{"formula": "hydroxylated α-Al₂O₃(0001) with a bridging OH density of 15.3 nm⁻²", "case": "band of the O-H stretch of weakly hydrogen-bonded OH bonded to two Al (the 2nd highest in wavenumber of 3 such; 2 modes per cell) at the reacting site after the step Ru(dmbd)(CO)3 → Ru(dmbd)(CO)2* + CO (dmbd = 2,3-dimethylbutadiene), A_cell = 1.4 nm²", "xc": "rev-vdW-DF2", "remark": "not checked against measurements; the product may have lower forms", "infrared intensity (per cell, field normal to the surface) [km/mol]": 33}
{"formula": "(1̄11) surface of monoclinic HfO₂, originally clean, then F-substituted (O replaced by 2 F, 0.8 per nm²)", "case": "recoil ejection of F from the surface, momentum imparted along the outward normal to the topmost atom, F, held to the surface by 3 F-Hf bonds, 1.31 nm² surface cell at 0 K", "xc": "HSE06 on r2SCAN geometries", "remark": "not checked against measurements", "frozen-atom removal energy (to take neutral F far away with every atom frozen) [eV]": 6.79}
{"formula": "sinoite (Si₂N₂O)", "case": "C incorporated on the N sublattice next to C incorporated on the N sublattice, ground-state configuration in each charge state", "xc": "DD-r2SCAN", "remark": "not checked against measurements", "lowest principal value of the elastic dipole (positive if it expands the crystal) (charge +2, Fermi level at the valence band top) [eV]": -9.2, "middle principal value of the elastic dipole (positive if it expands the crystal) (charge +2, Fermi level at the valence band top) [eV]": 1.9, "highest principal value of the elastic dipole (positive if it expands the crystal) (charge +2, Fermi level at the valence band top) [eV]": 19.8}
{"formula": "Sn-doped BAs (F-43m, 6.25% of B sites substituted, 2.3×10²¹ cm⁻³)", "case": "neutral dopants in a periodic supercell, undoped r2SCAN lattice parameters, without SOC", "xc": "r²SCAN", "remark": "not checked against measurements", "Fermi level above the conduction band edge (undoped host with as many electrons in jellium) [eV]": 0.442}
{"formula": "amorphous Al2O3 on amorphous InGa3Zn2O8", "case": "model's 2 O atoms bonded to two Al and one In in the amorphous Al2O3 in a stack", "xc": "PBEsol on HSE06 geometries", "remark": "atoms' shifts narrowly missed their lab check; one small model of the interface", "mean initial-state O 1s binding-energy shift (relative to the mean line inside the amorphous Al2O3) [eV]": 0.21, "lowest initial-state O 1s binding-energy shift (relative to the mean line inside the amorphous Al2O3) [eV]": 0.18, "highest initial-state O 1s binding-energy shift (relative to the mean line inside the amorphous Al2O3) [eV]": 0.25}
{"formula": "amorphous In-Ga-Zn-O (In:Ga:Zn = 2:1:1)", "case": "O atom (bonded to 2 In and 2 Zn; 2.74 Å from the defect) at an O vacancy with one H 2.9 Å away (charge -1; as H on metal; the missing O was bonded to 2 In, 1 Ga and 1 Zn; the metals nearest to the vacant site are Ga at 1.6 Å, In at 1.9 Å, Zn at 2.3 Å, In at 2.3 Å and Zn at 3.0 Å)", "xc": "LAK on r2SCAN geometries", "remark": "such values missed their lab check; a learned potential made the glass; it may ionize in a larger cell; metals trap two of the electrons, and in HSE06 such forms are almost never as stable as charge +1", "quadrupole coupling C_Q of ¹⁷O [MHz]": -1.46}
{"formula": "single magnesium adatom at an A-type step, with its square microfacet, on Rh(111)", "xc": "transition-state theory on r2SCAN+rVV10 with PBEsol's prefactor", "remark": "this method missed its lab check on barriers; the slab's magnetism may be an artefact", "rate per path of hopping along the step's foot (25 °C) [s⁻¹]": 3.4e+07, "rate per path of hopping along the step's foot (100 °C) [s⁻¹]": 3.6e+08, "rate per path of hopping along the step's foot (250 °C) [s⁻¹]": 5.5e+09, "rate per path of hopping along the step's foot (400 °C) [s⁻¹]": 2.5e+10}
{"formula": "amorphous In-Ga-Zn-O (In:Ga:Zn = 5:1:3)", "case": "Zn atom (neighbours O at 1.94, 1.95 and 1.97 Å; H at 1.66 Å; nearest metal Zn at 2.77 Å; 1.66 Å from the defect) at an O vacancy holding two H (charge 0; as two H on metals; the missing O was bonded to 2 In and 2 Zn; nearest metals In at 2.1 Å, Zn at 2.3 Å, In at 2.4 Å, Zn at 2.6 Å and Zn at 3.7 Å)", "xc": "r²SCAN", "remark": "not checked against measurements; a learned potential made the glass; with the core hole its sign may differ", "initial-state Zn 1s binding-energy shift (relative to its element's mean in the defect-free film) [eV]": 0.63, "initial-state Zn 1s binding-energy shift (relative to the same atom without the defect) [eV]": 0.75}
{"formula": "surface reaction CH₂CNCH₂* → CH₂NCCH* + H* over η2-CuAl(001) (Al/Cu termination, b < c < a setting)", "xc": "optB88-vdW//rev-vdW-DF2", "remark": "the same calculation in rev-vdW-DF2 missed its lab check", "activation barrier from the adsorbed reactant [eV]": 1.73}
{"formula": "MgO (magnesium oxide)", "sg": "#225", "case": "N incorporated on the O sublattice next to B incorporated on the Mg sublattice, charge state 0", "xc": "r²SCAN", "remark": "such values missed their lab check", "initial-state O 1s binding-energy shift from the perfect crystal (mean over 2 atoms 1.9 Å from the defect's centre) [eV]": 1.40, "initial-state O 1s binding-energy shift from the perfect crystal (one atom 2.7 Å from the defect's centre) [eV]": -0.01, "initial-state O 1s binding-energy shift from the perfect crystal (mean over 2 atoms 2.9 Å from the defect's centre) [eV]": -0.90, "initial-state O 1s binding-energy shift from the perfect crystal (mean over 2 atoms 3.1 Å from the defect's centre) [eV]": -0.02, "initial-state O 1s binding-energy shift from the perfect crystal (one atom 3.5 Å from the defect's centre) [eV]": -0.81}
{"formula": "α-quartz GeO₂", "sg": "#152", "case": "F incorporated on the O sublattice next to F incorporated on the O sublattice, charge -1, spin 1/2, about C1 symmetry, nucleus: F with 1 Ge at 1.73 Å, part of the defect, 2.58 Å from the atom with the most spin", "xc": "HSE", "remark": "this charge is never the stable one", "net spin on the atom (in its Voronoi cell) [electrons]": 0.042, "net s spin on the atom (in its PAW sphere) [electrons]": 0.003, "net p spin on the atom (in its PAW sphere) [electrons]": 0.012}
{"formula": "amorphous In-Ga-Zn-O (In:Ga:Zn = 1:1:2)", "case": "H atom (of a hydroxyl; nearest O at 0.985 and 1.80 Å; its O has Zn at 1.94 Å (which has 4 O), Zn at 2.07 Å (4 O), In at 2.30 Å (6 O)) at an O vacancy holding two H (charge +2; as one H on metal and a hydroxyl; the missing O was bonded to 2 In and 2 Zn; nearest metals Zn at 1.9 Å, In at 2.2 Å, In at 2.5 Å, Zn at 2.6 Å and Ga at 3.3 Å)", "xc": "HSE06 on r2SCAN geometries", "remark": "such values missed their lab check, which had only other elements; a learned potential made the glass", "quadrupole coupling C_Q of ²H [MHz]": 0.237, "field-gradient asymmetry η": 0.05}
{"formula": "NiSi", "sg": "Pnma", "case": "randomly placed Ru atoms on Ni sites, 12.0 per 100 lattice sites, or 24% of the Ni sites, atoms at rest, averaged over directions", "xc": "LDA + Kubo-Greenwood on PBEsol geometries", "remark": "a cell changed shape, which a film might not allow", "residual resistivity [μΩ cm]": 171, "residual resistivity per defect concentration [μΩ cm per % of sites]": 14}
{"formula": "bare Mo(110)", "case": "band of the Pt-C stretch of CH3 bonded to Pt (mixed with the Pt-C stretch of CH3 bonded to two Mo and Pt; one mode per cell) at the reacting site after the step Pt(MeCp)Me3 → Pt(MeCp)Me2* + Me*, 1.1 nm² cell", "xc": "rev-vdW-DF2", "remark": "other bonds also changed, which the equation doesn't show; the product may have lower forms", "mean length of the stretching bonds [Å]": 2.123}
{"formula": "a 4-atom Fe cluster on bare rutile TiO2(110)", "case": "lowest flat-lying form", "xc": "r2SCAN+rVV10", "remark": "depends on the slab's thickness", "shortest Fe-Fe distance within the cluster [Å]": 2.44, "shortest distance to a surface O atom [Å]": 1.98, "net Bader charge on the cluster [e]": 2.16, "net Hirshfeld spin moment on the cluster [μB]": 12.2, "adhesion energy against the free cluster frozen in this shape (positive if bound) [eV]": 6.80}
{"formula": "Rh₂Si (rhodium silicide)", "sg": "#62", "case": "Co₂Si structure with b < a < c, under uniaxial tensile stress in the [010] direction", "xc": "r²SCAN", "remark": "past the first instability in r2SCAN", "true tensile stress (at 20% tensile strain) [GPa]": 19.5}
{"formula": "O diffusion along the coincidence interface of Mo(110) with TiN(001)", "case": "commensurate 12:10 interface supercell, rotated 26.2°, TiN strained -1.9%/-4.1%", "xc": "RPBE", "remark": "the same calculation in r2SCAN missed its lab check; an idealized interface", "segregation energy from its most stable site in bulk Mo (negative if bound) [eV]": -2.46}
{"formula": "hexagonal La₂O₃", "sg": "#164", "case": "C incorporated on the O sublattice, total magnetic moment 0 μB for q = +6 and 1 μB for q = +5, metastable configuration at q = +5", "xc": "HISS", "remark": "it has rearranged away from the named sites; one charge is never the lowest (negative U); an unsure charge correction; such values missed their lab check", "relaxation energy (charge +6, from the geometry of charge +5) [eV]": 1.20, "relaxation energy (charge +5, from the geometry of charge +6) [eV]": 1.24}
{"formula": "alpha-quartz SiO₂", "sg": "#154", "case": "S incorporated on the O sublattice next to Hf incorporated on the Si sublattice, charge -1, spin 1/2, about C1 symmetry, nucleus: O with 2 Si at 1.61 to 1.62 Å, 3.39 Å from the atom with the most spin", "xc": "HSE", "remark": "this charge is never the stable one", "isotropic ¹⁷O hyperfine coupling a [MHz]": -12.8, "axial ¹⁷O hyperfine coupling b (A∥ = a + 2b) [MHz]": -1.05, "quadrupole coupling eQVzz/h of ¹⁷O [MHz]": -5.39, "field-gradient asymmetry η": 0.27, "net spin on the atom (in its Voronoi cell) [electrons]": 0.029, "net s spin on the atom (in its PAW sphere) [electrons]": 0.001}
{"formula": "amorphous In-Zn-O with In:Zn = 5:1", "case": "In atom (bonded to 5 O; 3.89 Å from the defect) at an O vacancy with one H 2.1 Å away (charge -1; as H on metal; the missing O was bonded to 3 In; the metals nearest to the vacant site are In at 1.7 Å, In at 1.8 Å, In at 2.2 Å, In at 3.6 Å and In at 3.9 Å)", "xc": "r²SCAN", "remark": "not checked against measurements; a learned potential made the glass; the structure isn't a minimum in HSE06; metals trap two of the electrons, and in HSE06 such forms are almost never as stable as charge +1; without the cell's charged background, about 0.2 eV higher per unit of positive charge; with the core hole its sign may differ", "initial-state In 1s binding-energy shift (relative to its element's mean in the defect-free film) [eV]": -0.19, "initial-state In 1s binding-energy shift (relative to the same atom without the defect) [eV]": 0.07}
{"formula": "F on O's site in amorphous Ga-Zn oxide (Ga:Zn = 1:5)", "case": "mean over sites, Fermi level at the conduction band minimum, against ½F2 and ½O2", "xc": "r²SCAN", "remark": "a learned potential made the glass; not checked against measurements", "formation energy (charge +1) [eV]": -0.89}
{"formula": "adsorbed H atom on the Si-terminated tetragonal WSi₂(112) surface precovered with 14.5 Si atoms/nm²", "case": "lateral cell area: 1.24 nm²", "xc": "RPBE//rev-vdW-DF2", "remark": "the same calculation in rev-vdW-DF2 missed its lab check on clean surfaces; the surface itself rearranges; the search may have missed a lower arrangement of the layer", "formation energy (against H2(g)) [eV]": -0.63, "change in adsorption energy from the clean surface (positive if weaker) [eV]": -0.11}
{"formula": "TiN (titanium nitride)", "sg": "#225", "case": "vacancy-mediated migration of Be, substitutional on the Ti site, paired with V_Ti", "xc": "RPBE on r2SCAN geometries", "remark": "the same calculation in r2SCAN missed its lab check", "activation energy of diffusion at a fixed vacancy concentration [eV]": 2.65}
{"formula": "F-terminated Ge(111) with one F per top-layer Ge atom", "case": "etch step (*Ge)3GeF + HCl(g) → (*Ge)2GeClF + *GeH (HCl breaking the Ge-Ge back bond), A = 1.25 nm² per surface cell", "xc": "r2SCAN+rVV10", "zero-point correction to the activation barrier (from the adsorbed state) [eV]": -0.09, "zero-point correction to the transition-state energy (relative to the separated reactants) [eV]": -0.05, "zero-point correction to the adsorption energy before reaction [eV]": 0.04, "zero-point correction to the reaction energy (from the separated reactants to the product) [eV]": 0.05}
{"formula": "single Al adatom on Si(100)-(2×1), with one OH and one H on each dimer, and every OH on the same side of the row", "xc": "transition-state theory on r2SCAN+rVV10", "remark": "this method missed its lab check on barriers; the adatom is only metastable, as it can react with the surface; a lower route may have been missed; may depend on the cell and k-mesh", "rate per path of hopping in the easiest direction (25 °C) [s⁻¹]": 260, "rate per path of hopping in the easiest direction (100 °C) [s⁻¹]": 33000, "rate per path of hopping in the easiest direction (250 °C) [s⁻¹]": 8.4e+06, "rate per path of hopping in the easiest direction (400 °C) [s⁻¹]": 1.8e+08}
{"formula": "clean monoclinic ZrO₂(001)", "case": "ordered monolayer of the phosphonic acid C10H6F17O3P (R-PO(OH)2 → RPO3H* + H*, R = 1H,1H,2H,2H-perfluorodecyl, H* on a surface anion)", "xc": "BEEF-vdW on rev-vdW-DF2 geometries", "remark": "this kind of calculation missed its lab check; at one density or more, protons moved, so the layer isn't quite the equation's product; at one density or more, includes a rearrangement of the surface; at one density or more, the reference surface relaxed to a lower form", "packing density with the lowest energy per molecule (out of 1.86, 2.48 and 3.73) [molecules/nm²]": 1.86}
{"formula": "amorphous Ga-Zn-O with Ga:Zn = 1:2", "case": "Zn atom (bonded to 4 O; 3.94 Å from the defect) at an O vacancy holding one H (charge -1; as H on metal; the missing O was bonded to 4 Zn; nearest metals Zn at 1.8 Å, Zn at 1.8 Å, Zn at 2.0 Å, Zn at 2.2 Å and Ga at 3.1 Å)", "xc": "LAK on r2SCAN geometries", "remark": "such values missed their lab check; a learned potential made the glass; it may ionize in a larger cell; metals trap two of the electrons, and in HSE06 such forms are almost never as stable as charge +1", "quadrupole coupling C_Q of ⁶⁷Zn [MHz]": -18.5}
{"formula": "amorphous Ga-Zn-O with Ga:Zn = 1:1", "case": "O atom (bonded to 2 Ga and 2 Zn at 1.85 to 2.25 Å), melt-quench model no. 4, without defects", "xc": "HSE06 on r2SCAN geometries", "remark": "such values missed their lab check; a learned potential made the glass", "quadrupole coupling C_Q of ¹⁷O [MHz]": -3.66}
{"formula": "amorphous In-Ga-Zn-O (In:Ga:Zn = 1:3:6)", "case": "O atom (bonded to 2 Ga and 1 Zn at 1.82 to 2.03 Å), melt-quench model no. 7, without defects", "xc": "r²SCAN", "remark": "such values missed their lab check; a learned potential made the glass", "quadrupole coupling C_Q of ¹⁷O [MHz]": 5.14, "field-gradient asymmetry η": 0.50}
{"formula": "zinc-blende GaP", "sg": "F-43m", "case": "Rh on Ga's site, net spin 2 μB at charge 0 and 3 μB at charge -1, in a metastable form at charge 0", "xc": "HISS", "remark": "such values missed their lab check", "relaxation energy (charge 0, from the geometry of charge -1) [eV]": 0.21, "Huang Rhys factor (charge 0, from the geometry of charge -1)": 9.6, "effective phonon energy (charge 0, along the 0/-1 configuration coordinate) [meV]": 20, "relaxation energy (charge -1, from the geometry of charge 0) [eV]": 0.22, "Huang Rhys factor (charge -1, from the geometry of charge 0)": 9.8, "effective phonon energy (charge -1, along the 0/-1 configuration coordinate) [meV]": 21}
{"formula": "4H-SiC", "case": "vanadium incorporated on the Si sublattice next to Be incorporated on the Si sublattice, 4H polytype, charge -2, spin 1/2, on the hexagonal site of Si and the quasi-cubic site of Si, about Cs symmetry, nucleus: C with 2 Si at 1.83 Å, 1 V at 1.85 Å and 1 Be at 1.96 Å, 1.85 Å from the atom with the most spin", "xc": "HSE", "isotropic ¹³C hyperfine coupling a [MHz]": -24.8, "axial ¹³C hyperfine coupling b (A∥ = a + 2b) [MHz]": -3.25, "net spin on the atom (in its Voronoi cell) [electrons]": -0.067, "net s spin on the atom (in its PAW sphere) [electrons]": -0.005, "net p spin on the atom (in its PAW sphere) [electrons]": -0.046}
{"formula": "adlayer of iPr-amd on Al/Cu-terminated θ-CuAl2(101)", "case": "1.88 nm² cell, iPr-amd: N,N'-diisopropylacetamidinate", "xc": "optB88-vdW//rev-vdW-DF2", "remark": "not checked against measurements; the surface itself rearranges; at best metastable in rev-vdW-DF2; may be far too high, as forms that rebuild the surface were set aside", "mean formation energy per adsorbate (2.7 per nm², against CH4(g), NH3(g) and H2(g)) [eV]": 6.31}